1. CuCoS2, (11-20)-oriented slab, thickness t ≈ 12 Å (ordered-cell indices), Cd substitution at the outermost Co sites: DFT-LDA work function φ 4.97 eV
2. Cr3GaHfSe8 in R3m, neutral interstitial H atom, 26-atom host supercell: TM (remark: doubtful: the moment doesn't fit the electron count, so bands are partly filled on this k-mesh) net magnetic moment of the simulation cell (spin only) 18.03 μB, maximum local spin moment 3.004 μB
3. BaI2O6 in C2/c, (1 1 0) slab, 12.3 Å thick: GGA-PBEsol surface energy per unit area 0.29 J/m^2
4. KNaPH in P3m1, (11-20) surface, 7.4 Å film: GGA-PBEsol electron affinity 2.26 eV